First-principles data

According to HSE06, GaAg₂Sr (R3̄m) (+0.8% axial strain in the [11̄00] direction) has a calculated energy gap of 0.0 eV.
According to DSH, Na₆OSe₂ (P3̄m1) (lattice fixed to that of Na₆OTe₂) has a calculated energy gap of 2.9 eV.
At the PBEsol level, CrY₂N (R3̄m) (+3% equibiaxial strain in (0001), other strain components zero) shows a calculated energy gap of 0.0 eV.
According to r2SCAN+SOC, AlAuCaSr (Amm2) has a calculated energy gap of 0.0 eV.